Calculated properties

r2SCAN+rVV10 run on (2×1) Ge(100) with H on every dimer atom, one each, etch step I(g) → I (on its neighbour Ge), with the surface's Ge-Ge (the named bond) parted, and Ge-H formed (the first reaction of I• near the Ge-Ge dimer bond of (*Ge)2(*GeH)GeI), 1.28 nm² supercell finished: interatomic Ge-I distance in the activated complex (bond made by the reaction) = 2.93 Å, lower bound on the imaginary-mode wavenumber of the transition state = 37 1/cm